Calculated properties

formula, symmetry, method, result
Ca4U2O9, P-3c1, r2SCAN+U, magnitude of the U spin magnetic moment with spin-orbit coupling 0.81 μB
KPuTeS, R3m, r2SCAN+rVV10, magnitude of the Pu spin magnetic moment with spin-orbit coupling 4.61 μB; net spin magnetisation including spin-orbit coupling 4.86 μB per formula unit
PuH2CP2O6, No. 12, r2SCAN+U, magnitude of the Pu spin magnetic moment with spin-orbit coupling 3.46 μB; net spin magnetisation including spin-orbit coupling 3.85 μB per formula unit
MnTa4S8, P63/mmc, r2SCAN meta-GGA, magnitude of the Mn spin magnetic moment with spin-orbit coupling 4.12 μB; net spin magnetisation including spin-orbit coupling 3.96 μB per formula unit
HfTaZn4, No. 216, r2SCAN meta-GGA, magnitude of the Hf spin magnetic moment with spin-orbit coupling 0.27 μB; magnitude of the Ta spin magnetic moment with spin-orbit coupling 0.61 μB
Tl2OsCl6, C2/m, r2SCAN+rVV10, magnitude of the Os spin magnetic moment with spin-orbit coupling 1.04 μB
K2CdUTe4, No. 10, r2SCAN+rVV10, magnitude of the U spin magnetic moment with spin-orbit coupling 2.09 μB; net spin magnetisation including spin-orbit coupling 1.93 μB per formula unit
NiCr3P6Te2O24, No. 1, r2SCAN+U, magnitude of the Ni spin magnetic moment with spin-orbit coupling 1.68 μB; net spin magnetisation including spin-orbit coupling 1.99 μB per formula unit
NaPb2NpBr8, P2/m, r2SCAN+U, magnitude of the Np spin magnetic moment with spin-orbit coupling 3.65 μB; net spin magnetisation including spin-orbit coupling 3.88 μB per formula unit
Yb(O2)F2, C2/m, r2SCAN+rVV10, magnitude of the Yb spin magnetic moment with spin-orbit coupling 0.72 μB; magnitude of the O spin magnetic moment with spin-orbit coupling 0.36 μB
FrTlCuF6, No. 74, r2SCAN meta-GGA, magnitude of the Cu spin magnetic moment with spin-orbit coupling 0.76 μB
CeNpAsO, No. 4, r2SCAN+rVV10, magnitude of the Ce spin magnetic moment with spin-orbit coupling 1.01 μB; magnitude of the Np spin magnetic moment with spin-orbit coupling 3.07 μB; net spin magnetisation including spin-orbit coupling 5.67 μB per formula unit
HfZrTi, No. 187, r2SCAN meta-GGA, magnitude of the Ti spin magnetic moment with spin-orbit coupling 0.34 μB; net spin magnetisation including spin-orbit coupling 0.16 μB per formula unit
Ra2YUO6, No. 87, r2SCAN+U, magnitude of the U spin magnetic moment with spin-orbit coupling 0.84 μB
HfTi, No. 63, r2SCAN meta-GGA, magnitude of the Ti spin magnetic moment with spin-orbit coupling 0.19 μB; net spin magnetisation including spin-orbit coupling 0.16 μB per formula unit
Sr3AcMn2O8, No. 38, r2SCAN+U, magnitude of the Mn spin magnetic moment with spin-orbit coupling 3.10 μB; net spin magnetisation including spin-orbit coupling 7.00 μB per formula unit